Calculated properties

crystal & space group & system & theory & remark & result \\
\hline
TiSi & Cmmm, orthorhombic & at 2.5 GPa & DFT-LDA & - & density of states within about 0.2 eV of the Fermi energy 0.507 states/eV per atom \\
Zr$_{2}$MoN$_{3}$ & P$\bar{3}$m1, trigonal & - & PET-OMAD-S (machine-learned potential) & without LO-TO splitting & highest optical phonon frequency at Γ 559 cm⁻¹ \\